{"compound": "Co₅Ir₃", "space_group": "#65", "system": "iridium-193 Mössbauer spectra", "method": "r2SCAN meta-GGA", "average isomer shift relative to Ir metal [mm/s]": 0.51}
{"compound": "Ca2Mn2O5", "space_group": "Cm", "method": "HSE06 hybrid DFT", "largest unsigned sphere-projected magnetic moment among manganese sites [μ_B]": 3.91}